DFT results

1. Mn2CoNi12 (space group C2/m): PBEsol formation energy per atom 0.02 eV atom⁻¹
2. hexagonal ZnTe (space group P63mc, #186), bismuth incorporated on the zinc sublattice, 1 in 18: r²SCAN+rVV10 ΔE_sub 2.78 eV
3. orthorhombic Ti2BN (space group Cmcm, #63), (001) surface, 7.5 Å film: r2SCAN DOS near E_F (about ±0.2 eV) 0.578 states/eV per atom
4. hexagonal AuCu5 (space group P-62m, #189): r²SCAN-L DOS near E_F (about ±0.2 eV) 0.311 states/eV per atom